Computed values

[r²SCAN] Cd₄SF₆ (space group Fd3̄m, #227): magnetization M = 0.00 μ_B/atom
[r2SCAN+rVV10] 3R-MoS2 (space group R3m): magnetization M = 0.00 μ_B/atom
[r2SCAN+rVV10] Rb2CuRhCl6 (space group P-3m1): magnetization M = 0.00 μ_B/atom
[r2SCAN+D4] CuNF (space group R3̄m, #166): magnetization M = 0.00 μ_B/atom